Computed values

silicon vacancy (V_Si) in the vicinity of the Si(001)-HfSiO₄ interface, 3.1 Å into the silicon beneath its HfSiO₄-covered top (001) surface (interface 1), position bonded to 4 Si / TASK (remark: one site in one model; shallow levels aren't counted; includes a wider rearrangement of the stack; the defect moves or rebonds away from this site) / q for all E_F within the Si band gap 0.00 e